First-principles data

tetragonal As2CuY (space group P4/nmm), point defect Sn_As (8-fold site), site fraction 1/16; DFT-PBE; density of states within about 0.4 eV of the Fermi level: 0.224 states/eV per atom
PtIn2 (space group Fm-3m), neutral Pt-on-In antisite, 24-atom cell; DFT-PBEsol; density of states within about 0.4 eV of the Fermi level: 0.365 states/eV per atom
trigonal As2BGa (space group P3m1), point defect Te_As (next to 4 B), 25% Te-doped; revTPSS (remark: doubtful); density of states within about 0.4 eV of the Fermi level: 0.162 states/eV per atom
α-C2SiTi3, point defect Vac_C^0, 48-atom host supercell; DFT-PBEsol; density of states within about 0.4 eV of the Fermi level: 0.345 states/eV per atom
hexagonal NiSiV (space group P-62m), point defect Sb_Si (next to 6 Ni and 3 V), 11.1% Sb-doped; DFT-PBE (remark: not the ground state); density of states within about 0.4 eV of the Fermi level: 0.947 states/eV per atom; spin polarisation near the Fermi level: 15.10 %; net spin moment of the cell: 6.636 μB; largest spin moment on one atom: 0.896 μB
trigonal NbSe4Sn (space group P-3m1); DFT (LDA); density of states within about 0.4 eV of the Fermi level: 0.347 states/eV per atom
hexagonal CdLi (space group P-6m2); DFT-PBE; density of states within about 0.4 eV of the Fermi level: 0.391 states/eV per atom
α′-Ag3In (space group Pm-3m); PW91 (remark: doubtful); density of states within about 0.4 eV of the Fermi level: 0.342 states/eV per atom
Cu; vdW-DF; density of states within about 0.4 eV of the Fermi level: 0.269 states/eV per atom
rhombohedral CoGeNiSi3 (space group R3m); DFT-r2SCAN; density of states within about 0.4 eV of the Fermi level: 0.219 states/eV per atom
orthorhombic CNNb2 (space group Amm2); DFT-r2SCAN; density of states within about 0.4 eV of the Fermi level: 0.481 states/eV per atom
hexagonal NbS4Sb (space group P-6m2), point defect I_S (next to 3 Sb), site fraction 1/16; DFT-PBE; density of states within about 0.4 eV of the Fermi level: 0.554 states/eV per atom
CoNiSi4 (space group P4/mmm); DFT-PBE; density of states within about 0.4 eV of the Fermi level: 0.193 states/eV per atom
rhombohedral PdPt3Sb8 (space group R-3); PW91; density of states within about 0.4 eV of the Fermi level: 0.255 states/eV per atom
TiNbAlC (space group P-3m1), neutral C vacancy (next to 6 Ti), 32-atom cell; revPBE; density of states within about 0.4 eV of the Fermi level: 0.440 states/eV per atom
orthorhombic B4HfMg (space group Pmmm); DFT-PBE; density of states within about 0.4 eV of the Fermi level: 0.210 states/eV per atom
orthorhombic B2Ru (space group Pmmn), point defect C_B, site fraction 1/16; DFT-PBEsol; density of states within about 0.4 eV of the Fermi level: 0.290 states/eV per atom
hexagonal MoN3W2 (space group P-6m2); DFT-r2SCAN; density of states within about 0.4 eV of the Fermi level: 0.515 states/eV per atom
trigonal MoNbS3Se (space group P3m1); GFN1-xTB (tight binding); density of states within about 0.4 eV of the Fermi level: 0.524 states/eV per atom
Pt4SSe7 (space group Pm); DFT-r2SCAN; density of states within about 0.4 eV of the Fermi level: 0.195 states/eV per atom
monoclinic Al5Ni2 (space group C2/m), point defect Al_Ni^0, 28-atom host supercell; TPSS; density of states within about 0.4 eV of the Fermi level: 0.334 states/eV per atom
hexagonal Mn3Sn (space group P63/mmc), point defect Pb_Sn, site fraction 1/6; DFT-PBEsol; density of states within about 0.4 eV of the Fermi level: 1.097 states/eV per atom; spin polarisation near the Fermi level: 30.04 %; net spin moment of the cell: 29.75 μB; largest spin moment on one atom: 1.646 μB
rhombohedral GeSb2SeTe3 (space group R3m), point defect Sb_i^0, 28-atom host supercell; DFT-PBE; density of states within about 0.4 eV of the Fermi level: 0.440 states/eV per atom
NbWSe4 (space group P-6m2); vdW-DF2; density of states within about 0.4 eV of the Fermi level: 0.418 states/eV per atom
tetragonal CTi2 (space group I41/amd), point defect O_C, site fraction 1/8; RPBE; density of states within about 0.4 eV of the Fermi level: 0.573 states/eV per atom
SrSc2HfGe2 (space group I4mm); DFT-PBE (remark: doubtful: the average over energy may be far from the value at the Fermi level itself, and can even change the other way); density of states within about 0.4 eV of the Fermi level: 0.995 states/eV per atom
trigonal HfSeTe (space group P3m1), point defect Vac_Se^0, 27-atom host supercell; rev-vdW-DF2; density of states within about 0.4 eV of the Fermi level: 0.414 states/eV per atom
monoclinic CoNiPt6Si8 (space group Cm); DFT-PBE; density of states within about 0.4 eV of the Fermi level: 0.254 states/eV per atom
cubic Laves phase V2Zr, neutral antisite vanadium on the Zr sublattice, 24-atom host supercell; DFT-r2SCAN (remark: doubtful); density of states within about 0.4 eV of the Fermi level: 1.706 states/eV per atom
Y3HoN4 (space group Pm-3m); DFT-PBE; density of states within about 0.4 eV of the Fermi level: 1.132 states/eV per atom; spin polarisation near the Fermi level: -97.01 %; largest spin moment on one atom: 3.862 μB
tetragonal InLiO (space group P4/mmm), point defect Cd_In, -1.5% biaxial strain in the (001) plane (indexed on the ordered cell), 1 in 8; rev-vdW-DF2; density of states within about 0.4 eV of the Fermi level: 0.202 states/eV per atom
monoclinic CdPd15Si8 (space group Cm); SCAN; density of states within about 0.4 eV of the Fermi level: 0.226 states/eV per atom